{"formula": "decomposition of surface-bound HCO to surface-bound CO and hydrogen adatom on Mo(321)", "xc": "harmonic transition-state theory on rev-vdW-DF2", "remark": "this method missed its lab check on barriers", "log10 of the forward rate coefficient in s⁻¹ at 200 °C": 9.0, "log10 of the forward rate coefficient in s⁻¹ at 300 °C": 9.8, "log10 of the forward rate coefficient in s⁻¹ at 400 °C": 10.4, "log10(k_rev/s⁻¹) at 300 °C, per site at unit coverages": 4.5}
{"formula": "reaction chd* → cyclo[CH2CHCHCHCHCH]* + H* on Ru(0001) precovered with 9.8 O per nm²", "case": "1.02 nm² cell, chd: 1,3-cyclohexadiene", "xc": "harmonic transition-state theory on r2SCAN+rVV10//rev-vdW-DF2", "remark": "the same calculation in rev-vdW-DF2 missed its lab check on clean surfaces' barriers; the layer rearranges into a higher form than its reference, and a lower one may exist", "log10 of the forward rate coefficient in s⁻¹ at 200 °C": 12.7, "log10 of the forward rate coefficient in s⁻¹ at 300 °C": 12.8, "log10 of the forward rate coefficient in s⁻¹ at 400 °C": 12.9}
{"formula": "decomposition of surface-bound CHCHCHCHCH to surface-bound CHCHCHCHC and hydrogen adatom on Rh(111)", "xc": "harmonic transition-state theory on r2SCAN+rVV10//rev-vdW-DF2", "remark": "the same calculation in rev-vdW-DF2 missed its lab check on barriers; the slab's lower magnetic state isn't used", "log10 of the forward rate coefficient in s⁻¹ at 200 °C": 10.8, "log10 of the forward rate coefficient in s⁻¹ at 300 °C": 11.2, "log10 of the forward rate coefficient in s⁻¹ at 400 °C": 11.5, "log10(k_rev/s⁻¹) at 300 °C, per site at unit coverages": 7.7}
{"formula": "reaction Ir(EtCp)(cod)* → Ir(cyclo[C(CHCH3)CHCHCHCH])(cod)* + H* on Ir(211)", "case": "cod: 1,5-cyclooctadiene", "xc": "harmonic transition-state theory on RPBE//rev-vdW-DF2", "log10 of the forward rate coefficient in s⁻¹ at 200 °C": 5.6, "log10 of the forward rate coefficient in s⁻¹ at 300 °C": 7.0, "log10 of the forward rate coefficient in s⁻¹ at 400 °C": 8.0, "log10(k_rev/s⁻¹) at 300 °C, per site at unit coverages": -5.8, "log10 of the reaction probability per incident gas molecule at 300 °C": -7.6}